Computed values

We ran r2SCAN+rVV10 on Ca5PbSe6 (C2/m, no. 12) and found that its occupation n_6s per Pb atom is 2.0, its mean energy of the filled lead 6s states measured from the valence band edge is -6.44 eV, its occupation n_6p per Pb atom is 1.6, its occupation n_4p per Se atom is 5.3 and its mean energy of the filled selenium 4p states measured from the valence band edge is -1.60 eV.
We ran r2SCAN meta-GGA on Cu2HgF8 (P4/mcc, no. 124) and found that its occupation n_3d per Cu atom is 8.8, its mean energy of the filled copper 3d states measured from the valence band edge is -2.21 eV, its occupation n_5d per Hg atom is 9.9, its mean energy of the filled mercury 5d states measured from the valence band edge is -3.34 eV, its occupation n_2p per F atom is 5.6 and its mean energy of the filled fluorine 2p states measured from the valence band edge is -2.39 eV.
We ran r2SCAN meta-GGA on La4NiRh3 (Pmm2) and found that its occupation n_5d per La atom is 2.2, its occupied La 5d band center relative to the Fermi level is -2.19 eV, its occupation n_4f per La atom is 0.2, its occupied La 4f band center relative to the Fermi level is -1.80 eV, its occupation n_3d per Ni atom is 8.9 and its occupied Ni 3d band center relative to the Fermi level is -1.65 eV.
When SrRuN3 (P2/m) is calculated with r2SCAN meta-GGA, the occupation n_4d per Ru atom is 6.5, the occupied Ru 4d band center relative to the Fermi level is -3.20 eV, the occupation n_2p per N atom is 3.6 and the occupied N 2p band center relative to the Fermi level is -5.52 eV.
When C7H4O3S (P21/c) is calculated with r2SCAN+rVV10, the occupation n_2p per C atom is 2.6, the mean energy of the filled carbon 2p states measured from the valence band edge is -5.56 eV, the occupation n_1s per H atom is 0.6, the mean energy of the filled hydrogen 1s states measured from the valence band edge is -6.67 eV, the occupation n_2p per O atom is 4.5 and the mean energy of the filled oxygen 2p states measured from the valence band edge is -5.31 eV.
When Sc7C2Sb3 (Cmmm) is calculated with r2SCAN meta-GGA, the occupation n_3d per Sc atom is 1.9, the occupied Sc 3d band center relative to the Fermi level is -2.54 eV, the occupation n_2p per C atom is 3.5, the occupied C 2p band center relative to the Fermi level is -3.09 eV, the occupation n_5s per Sb atom is 1.6 and the occupied Sb 5s band center relative to the Fermi level is -10.25 eV.
When La3Au4In7 (C2/m, no. 12) is calculated with r2SCAN meta-GGA, the occupation n_5d per La atom is 2.2, the occupied La 5d band center relative to the Fermi level is -2.29 eV, the occupation n_4f per La atom is 0.2, the occupied La 4f band center relative to the Fermi level is -1.69 eV, the occupation n_5d per Au atom is 9.5 and the occupied Au 5d band center relative to the Fermi level is -4.99 eV.
We ran r2SCAN meta-GGA on Rh5PdAl6 (Immm, no. 71) and found that its occupation n_4d per Rh atom is 8.5, its occupied Rh 4d band center relative to the Fermi level is -3.52 eV, its occupation n_4d per Pd atom is 9.3, its occupied Pd 4d band center relative to the Fermi level is -4.58 eV, its occupation n_3p per Al atom is 2.1 and its occupied Al 3p band center relative to the Fermi level is -4.81 eV.